According to r2SCAN+rVV10 with PBEsol's Born charges and ε∞, an anatase TiO2 supercell of 16 formula units with 1 Zn and 2 Ta substituting for Ti (lowest arrangement found, stress-free, space group P-4m2, the ideal anatase cell's axes a ≤ b, single domain at 0 K and fixed strain) (remark: this method missed its lab check) has a dielectric constant along b between fields of ±1 MV/cm of 55.2, an induced dielectric polarization P_ind (E ∥ b, 1 MV/cm) of 4.80 μC cm⁻² and a volumetric capacitive energy density at 1 MV cm⁻¹ along b of 2.38 J/cm³.